Simulation summary

At the transition-state theory on PBEsol level, the Co monomer on a monolayer of Ni strained pseudomorphically to Cu(100) (remark: not checked against measurements; the added element's arrangement is assumed; the prefactor is assumed, and may be tenfold off) shows a rate per path of exchange with a surface atom (25 °C) of 19000 s⁻¹, a rate per path of exchange with a surface atom (100 °C) of 900000 s⁻¹, a rate per path of exchange with a surface atom (250 °C) of 7.4e+07 s⁻¹ and a rate per path of exchange with a surface atom (400 °C) of 8.5e+08 s⁻¹.